Relaxed structures from a DFT study of the gas-phase insertion RuCl4 + SiF2 → Ru(SiClF2)Cl3

They can include metastable forms and fragments. Learned potentials proposed many of the starting structures.

A free molecule (4 Cl, 2 F, 1 Ru and 1 Si atoms, singlet), relaxed in ωB97X-D3(BJ):
8
pbc="F F F"
Ru 0.2 0.883 -0.96
Cl 0.564 -0.648 -2.43
Cl -1.767 1.738 -0.799
Cl 1.835 1.797 0.103
F -0.568 0.145 2.039
Si -0.206 -0.599 0.687
F -1.445 -1.518 0.321
Cl 1.386 -1.797 1.037

A free molecule (4 Cl, 2 F, 1 Ru and 1 Si atoms, triplet), relaxed in ωB97X-D3(BJ):
8
pbc="F F F"
Ru 0.703 1.061 -0.516
Cl 2.588 -0.048 -0.414
Cl -1.09 1.857 -1.489
Cl 0.547 1.9 1.5
F 0.274 -1.55 1.369
Si -0.471 -0.79 0.205
F -1.906 -0.412 0.736
Cl -0.645 -2.016 -1.39
